Simulation summary

Ni at the Mo(110)/TiN(001) coincidence interface, one impurity atom per 0.84 nm², near-coincidence match of 12:10 surface cells, in-plane rotation 26.2°, misfit accommodated by straining TiN -1.9% and -4.1%
functional: DFT-r2SCAN
remark: not checked against measurements; an idealized interface, with no sites tried inside the TiN
segregation energy from a substitutional site in bulk Mo (negative if bound) (most stable site): -1.75 eV

bcc Mo symmetric tilt Σ9 (114)/[11̄0] GB with Sb solute, substituted for the most compressed Mo atom, one solute atom per 0.84 nm² of grain boundary
functional: DFT-r2SCAN
remark: this method missed its lab check
segregation energy from a substitutional site in bulk Mo (negative if bound): -0.75 eV